First-principles data

Within HSE06, an adsorbed Au adatom on a free-standing single puckered layer of GeSe (remark: such sites, shapes and spins missed their lab check) is found to have a z(Au) − z(outer atomic plane), charge state q = 0 of 1.29 angstrom, a Bader charge of the Au atom in charge state 0 of -0.27 e, a M$_{tot}$ (spin only, q = -1) of 0.0 Bohr magnetons, a nearest-neighbor Au–Ge distance in charge state -1 of 2.52 angstrom, a z(Au) − z(outer atomic plane), charge state q = -1 of 1.38 angstrom and a Bader charge of the Au atom in charge state -1 of -0.45 e.

an adsorbed Au adatom on a free-standing single puckered layer of SnSe was studied in HSE06 (remark: such sites, shapes and spins missed their lab check), where its z(Au) − z(outer atomic plane), charge state q = 0 equals 1.31 angstrom, its Bader charge of the Au atom in charge state 0 equals -0.35 e, its M$_{tot}$ (spin only, q = -1) equals 0.0 Bohr magnetons, its nearest-neighbor Au–Sn distance in charge state -1 equals 2.81 angstrom, its z(Au) − z(outer atomic plane), charge state q = -1 equals 2.24 angstrom and its Bader charge of the Au atom in charge state -1 equals -0.58 e.

Au adatom on free-standing monolayer 2H-WS$_{2}$ was studied in HSE06 (remark: such sites, shapes and spins missed their lab check), where its z(Au) − z(outer atomic plane), charge state q = 0 equals 2.39 angstrom, its Bader charge of the Au atom in charge state 0 equals -0.07 e, its M$_{tot}$ (spin only, q = -1) equals 0.0 Bohr magnetons, its nearest-neighbor Au–S distance in charge state -1 equals 2.88 angstrom, its z(Au) − z(outer atomic plane), charge state q = -1 equals 2.27 angstrom and its Bader charge of the Au atom in charge state -1 equals -0.36 e.